Simulation summary

Calculations on SmRh₂Sn₄ (Pnma, #62) with r²SCAN yield a free-carrier plasma frequency of 2.88 eV, a root-mean-square Fermi velocity of 4.78 ×10⁵ m/s, a product of resistivity and mean free path of 31.2 ×10⁻¹⁶ Ω m², an ω_p,min of 1.33 eV, a highest plasma frequency ω_p in any direction of 4.20 eV and a product of bulk resistivity and mean free path (ρ_0λ) along the optimal axis of 15.9 ×10⁻¹⁶ Ω m².
Calculations on CaScSb (I4/mmm, #139) with r2SCAN+rVV10 yield a Sc-projected spin moment magnitude from a calculation with spin-orbit coupling of 0.49 μ_B and a total spin magnetization with SOC of 0.73 μB per formula unit.